Computed values

Q: What does r2SCAN+rVV10 give for the (1 0 0) surface of Sr₈Ca (I4/mmm) (12.4 Å thick film) (remark: doubtful)?
A: The density of electronic states g(E) within roughly 0.2 eV on either side of the Fermi level is 1.403 states/eV per atom.

Q: What does hybrid DFT (HSE06) give for the (0 0 1) surface of LaPdIn₂ (Cmcm) (18.7 Å thick film)?
A: The density of electronic states g(E) within roughly 0.2 eV on either side of the Fermi level is 0.440 states/eV per atom.

Task: estimate the vdW-DF-cx result for the (0 1 0) surface of Nb₄Ni (Fmmm) (8.6 Å thick film).
Answer: density of electronic states g(E) within roughly 0.2 eV on either side of the Fermi level 1.102 states/eV per atom

Q: What does WC give for the (1 1 0) surface of MnRu₂As (Fm3̄m) (8.4 Å thick film)?
A: The density of electronic states g(E) within roughly 0.2 eV on either side of the Fermi level is 0.546 states/eV per atom, the spin polarization near E_F is 29.81 % and the maximum site-projected spin moment is 3.609 Bohr magnetons.

Task: estimate the hybrid DFT (HSE06) result for a (11-20) film of TaWC2 (about 7 Å thick).
Answer: density of electronic states g(E) within roughly 0.2 eV on either side of the Fermi level 0.377 states/eV per atom

Task: estimate the DFT-LDA result for the (101̄0) surface of YAuSi (P6̄2m) (18.0 Å thick film).
Answer: density of electronic states g(E) within roughly 0.2 eV on either side of the Fermi level 0.283 states/eV per atom

Q: What does DFT (PBEsol) give for MgSc₅Ni₄ (P4/mmm)?
A: The density of electronic states g(E) within roughly 0.2 eV on either side of the Fermi level is 0.745 states/eV per atom, the modulus of rigidity (Hill average) is 42.46 GPa, the Hill Young's modulus E_H is 109.6 GPa, the c11 is 163.0 GPa, the c12 is 52.84 GPa and the c13 is 66.07 GPa.

Q: What does r2SCAN+SOC give for the (0 1 0) surface of ZrTi₄Ir (C2/m) (6.7 Å thick film)?
A: The density of electronic states g(E) within roughly 0.2 eV on either side of the Fermi level is 1.457 states/eV per atom.